First-principles data

clean Ir(111) surface, surface Ir atom (bonded to 9 Ir, and to Cl of the adsorbate; 0.1 Å above the adsorbate-free surface's top heavy atom) beside intact adsorbed MoO2Cl2, coverage = 0.98/nm2 by PBEsol ΔSCF on r2SCAN+rVV10 geometries (remark: its lab check passed, but had no case like this; partly dissociated, with a bond stretched by over 18%; at best metastable, as a reacted form is lower) → binding energy E_b of the iridium 4f7/2 level with respect to the Fermi energy after calibration to one experimental line 60.64 eV, ΔBE(Ir 4f7/2) vs. the substrate peak -0.17 eV